First-principles data

| compound | symmetry | case | theory | remark | result |
|---|---|---|---|---|---|
| RbAuC2 | P4/mmm | Sr substituting for Rb, 1 in 8 | r²SCAN | - | unit-cell parameter a 4.401 Å; unit-cell parameter c 5.180 Å; avg. dopant–NN distance (8 neighbors) 2.911 Å; ΔV/V (per-atom volumes) -4.272 % |
| tetragonal Ca1 Ni4 Sb2 | I4/mcm | - | HSE06 | - | average DOS within approximately ±0.4 eV of the Fermi level 0.425 states/eV per atom |
| tetragonal Mn1 Ni6 Zn1 | P4/mmm | Cu dopant on a Zn site, 1 out of 4 | SevenNet-l3i5 (machine-learned potential) | - | ΔE_sub 0.69 eV |
| orthorhombic Pt1 Sr2 Zn1 (010) surface | Amm2 | 8.9 Å thick film | HSE06 | doubtful: it includes the strain energy of another functional's geometry | E_surf 0.57 J/m2 |